Q: What does MS-B86bl give for a Zr$_{2}$Ti$_{2}$CrN$_{5}$(110) slab (space group I4mm, no. 107) (8.7-Å-thick slab) (remark: not the ground state)?
A: The density of states within about 0.2 eV of the Fermi level is 0.307 states/eV per atom, the spin polarisation near the Fermi level is -19.97 % and the largest spin moment on one atom is 3.351 μB.

Task: estimate the DFT (LDA) result for a tellurium atom occupying a selenium lattice site ($\mathrm{Te_{Se}}$) (next to 2 Mo and 1 Sn) in a sheet of SnMoSe$_{4}$ (sublattice concentration 1/24) (remark: doubtful).
Answer: work function 5.66 eV

Q: What does hybrid DFT (HSE06) give for Ta$_{2}$W (space group I4/mmm, no. 139)?
A: The theoretical band gap is 0.00 eV.

Task: estimate the DFT (r2SCAN) result for a Mn$_{2}$FeNi(100) slab (space group I$\bar{4}$m2, no. 119) (5.2-Å-thick slab) (remark: doubtful).
Answer: surface energy 1.67 J/m2

Q: What does AM05 give for the (10-10) surface of WNi2 (space group P6/mmm) (3.5 Å film)?
A: The density of states within about 0.2 eV of the Fermi level is 1.541 states/eV per atom, the spin polarisation near the Fermi level is -18.73 % and the largest spin moment on one atom is 0.548 μB.

Task: estimate the DFT-PBEsol result for the neutral indium self-interstitial ($\mathrm{In_{i}}$) in CuIn$_{4}$MnSe$_{8}$ (space group R3m, no. 160) (supercell of 28 atoms).
Answer: density of states within about 0.4 eV of the Fermi level 0.219 states/eV per atom, spin polarisation near the Fermi level 17.32 %, net spin moment of the cell 8.891 μB and largest spin moment on one atom 4.025 μB

Task: estimate the hybrid DFT (HSE06) result for a lead atom occupying an antimony lattice site ($\mathrm{Pb_{Sb}}$) in InSbO$_{3}$ (space group R3m, no. 160) (sublattice concentration 1/7).
Answer: theoretical widest gap near the Fermi level 2.811 eV, theoretical gap between filled and empty levels 1.211 eV, net spin moment of the cell 1 μB and largest spin moment on one atom 0.150 μB

Task: estimate the DFT (r2SCAN) result for a neutral scandium vacancy defect ($\mathrm{Vac_{Sc}}$) (site 2 of 3) in Sc$_{5}$SiTe$_{5}$ (space group P$\bar{1}$, no. 2) (supercell of 33 atoms).
Answer: mean outward shift of the defect site's first shell of neighbours 0.006 Å and largest shift of a host atom 0.093 Å

Task: estimate the hybrid DFT (HSE06) result for the (101) surface of Ba5Mg4In4 (space group C2/m) (4.7 Å film) (remark: doubtful: it includes the strain energy of another functional's geometry).
Answer: surface energy 0.49 J/m2

Task: estimate the rVV10 result for a nanosheet of ScInTe$_{3}$ (space group Cmc2$_{1}$, no. 36) (2-layer).
Answer: mean electron mass 0.28 m_e

Q: What does DFT (r2SCAN) give for a (100) film of Ta2WMo6 (about 12 Å thick (on the ordered crystal's own axes))?
A: The work function is 3.94 eV.

Q: What does vdW-DF3-opt2 give for Cu$_{2}$HfS$_{2}$Se (space group C2/m, no. 12)?
A: The theoretical smallest direct gap is 0.945 eV.